Calculated properties

rock-salt TiN (+2% biaxial strain parallel to (110)) was studied in PBEsol, where its crystallographic density D$_{x}$ equals 5.371 g/cm3, its avg. NN distance r$_{NN}$ equals 2.112 Å, its shortest Ti–neighbor distance in the first coordination shell equals 2.112 Å, its maximum distance from Ti to its first-shell neighbors equals 2.145 Å and its perpendicular strain ε$_{⊥}$ along the (110) normal equals -1.167 %. Experimentally, unstrained TiN (Fm-3m) has a density of 5.29 g/cm³. Within PBEsol, Ag$_{3}$Sn [Fm$\bar{3}$m, #225] is found to have a crystallographic density D$_{x}$ of 10.10 g/cm3, an avg. NN distance r$_{NN}$ of 2.869 Å, a lattice parameter a of 6.627 Å and an average nearest-neighbor distance at the 8-coordinate Ag site of 2.869 Å. As measured, Ag3Sn (Pmmn) has a density of 9.83 g/cm³ (aged filings).